bond scission of adsorbed Al(CH3)I2 that gives Al(CH3)I* and I* on copper (111) by rev-vdW-DF2 → Al-I distance in the transition state (breaking bond) 3.85 Å, magnitude of the transition state's imaginary frequency (rigid slab) 43 cm-1, net Bader charge on the adsorbate in the transition state 0.29 e, zero-point correction to the forward barrier -0.01 eV
the reaction AlH2I* → AlH2* + I* on Al-terminated Al3Ti(110) by rev-vdW-DF2 → Al-I distance in the transition state (breaking bond) 3.21 Å, magnitude of the transition state's imaginary frequency (rigid slab) 34 cm-1, net Bader charge on the adsorbate in the transition state -1.15 e, zero-point correction to the forward barrier -0.03 eV
the reaction Al(iPr-amd)I2* → Al(iPr-amd)I* + I* on Al/Co-terminated CoAl(110), iPr-amd: N,N'-diisopropylacetamidinate by rev-vdW-DF2 (remark: the program warned about an electronic state) → Al-I distance in the transition state (breaking bond) 3.58 Å, magnitude of the transition state's imaginary frequency (rigid slab) 21 cm-1, net Bader charge on the adsorbate in the transition state 0.21 e, zero-point correction to the forward barrier -0.01 eV
AlI* → Al* + I* on Mo(111) by rev-vdW-DF2 (remark: the saddle is mainly another motion than the bond's breaking) → Al-I distance in the transition state (breaking bond) 2.83 Å, magnitude of the transition state's imaginary frequency (rigid slab) 25 cm-1, net Bader charge on the adsorbate in the transition state 0.08 e, zero-point correction to the forward barrier 0.00 eV
reaction Al(MeCp)I* → Al(MeCp)* + I* on Al/Sc-terminated Al3Sc(111) by rev-vdW-DF2 → Al-I distance in the transition state (breaking bond) 3.80 Å, magnitude of the transition state's imaginary frequency (rigid slab) 20 cm-1, net Bader charge on the adsorbate in the transition state -0.59 e, zero-point correction to the forward barrier 0.00 eV
elementary step AlH(CH3)I* + * → AlH(CH3)* + I* on θ-CuAl2(001) with Al termination by rev-vdW-DF2 (remark: an earlier saddle may be higher) → Al-I distance in the transition state (breaking bond) 3.80 Å, magnitude of the transition state's imaginary frequency (rigid slab) 17 cm-1, net Bader charge on the adsorbate in the transition state -0.56 e, zero-point correction to the forward barrier -0.01 eV
surface reaction AlFI2_ads → AlFI_ads + I_ads on NiAl(110), Al/Ni termination by rev-vdW-DF2 → Al-I distance in the transition state (breaking bond) 4.00 Å, magnitude of the transition state's imaginary frequency (rigid slab) 20 cm-1, net Bader charge on the adsorbate in the transition state -0.32 e, zero-point correction to the forward barrier 0.00 eV
surface reaction AlI2_ads → AlI_ads + I_ads on IrAl(110), Al/Ir termination by rev-vdW-DF2 (remark: DFT didn't follow the whole path) → Al-I distance in the transition state (breaking bond) 2.91 Å, magnitude of the transition state's imaginary frequency (rigid slab) 20 cm-1, net Bader charge on the adsorbate in the transition state 0.74 e, zero-point correction to the forward barrier 0.00 eV
decomposition of surface-bound Al(CH3CH(CH3)O)I to adsorbed Al(CH3CH(CH3)O) and an adsorbed iodine atom on the aluminum-terminated (110) face of γ-TiAl by rev-vdW-DF2 → Al-I distance in the transition state (breaking bond) 3.64 Å, magnitude of the transition state's imaginary frequency (rigid slab) 20 cm-1, net Bader charge on the adsorbate in the transition state -1.33 e, zero-point correction to the forward barrier -0.01 eV
Al–I bond scission in AlI* to give Al* and I* on Al-terminated Al3Ta(110) by rev-vdW-DF2 (remark: the saddle has no imaginary mode on a rigid slab) → Al-I distance in the transition state (breaking bond) 2.70 Å, net Bader charge on the adsorbate in the transition state -0.28 e, zero-point correction to the forward barrier -0.02 eV
the reaction Al(CH2CHCH2)I2* → Al(CH2CHCH2)I* + I* on Al/Rh-terminated RhAl(110) by rev-vdW-DF2 → Al-I distance in the transition state (breaking bond) 3.17 Å, magnitude of the transition state's imaginary frequency (rigid slab) 10 cm-1, net Bader charge on the adsorbate in the transition state 0.28 e, zero-point correction to the forward barrier -0.01 eV